Simulation summary

Compound & Symmetry & Case & Functional & Result \\
\hline
RbBa2TaO5 & Immm & +1.6% biaxial strain in the (010) plane & SevenNet-l3i5+D3(BJ) (machine-learned potential) & energy relative to the unstrained cell 5.353 meV/atom; mean in-plane stress, positive in tension 2.911 GPa \\
HgAlPSe & #160 & - & r2SCAN & theoretical band gap 0.9 eV \\
GeSiO4 & Cmmm & +3% shear strain between [001] and [100] & PET-OMat-S+D3(BJ) (machine-learned potential) & energy relative to the unstrained cell 5.184 meV/atom; shear stress 6.348 GPa \\
Al$_4$S$_4$IClBr$_2$ & #1 & - & rVV10 & shear modulus (Hill average) 8.73 GPa; Young's modulus (Hill average) 22.27 GPa; highest zone-centre vibration of the computed cell 523.3 cm⁻¹; energy of mixing from Al2S2ClBr and Al2S2IBr in the Cm structure -0.509 meV/atom; Poisson's ratio (Hill average) 0.276 \\
Mg$_3$GeSe$_4$ & #121 & - & r2SCAN & hole mass (harmonic mean over directions) 0.770 m_e \\
SrPdF6 & Fm-3m & +3% biaxial strain in the (001) plane & r2SCAN+D3(BJ) & energy relative to the unstrained cell 13.93 meV/atom; mean in-plane stress, positive in tension 3.377 GPa \\
TiSi2C3 & P3m1 & -3% uniaxial strain along [0001], other dimensions held & GW (G0W0@r2SCAN) & theoretical smallest direct gap 2.042 eV \\
SnGeO4 & I-4m2 & +1% biaxial strain in the (001) plane & r2SCAN & theoretical band gap 2.0 eV \\